Calculations on KC2O2N5 [No. 14] with r²SCAN yield a bulk modulus of 15 GPa.
Calculations on PdIrO4 [No. 10] with r²SCAN yield a formation energy of -0.72 eV per atom.
Calculations on MgZn4Te5 [No. 156] with G0W0@r2SCAN (with r2SCAN's spin-orbit coupling added) yield a theoretical least direct gap by G0W0 with spin-orbit coupling of 2.29 eV and a theoretical excess of the least direct gap over the band gap by G0W0 with spin-orbit coupling of 0.00 eV.
With r2SCAN+rVV10, we obtain for Y3As2Te [No. 164] a density of 5.81 g/cm³, an energy above competing phases of 1 meV/atom, a cohesive energy of 5.42 eV/atom and a states at Fermi level of 0.23 per eV per atom.